{"formula": "Ni(CO) on Ni-terminated δ-Ni₂Si(100) (b < a < c setting) with 15.3 Si nm⁻² preadsorbed", "case": "supercell area of 1.05 nm²", "xc": "rev-vdW-DF2", "shortest bond from adsorbate Ni to surface Si [Å]": 2.18, "Ni-C bond length within the adsorbate [Å]": 1.78, "C-O bond length within the adsorbate [Å]": 1.15}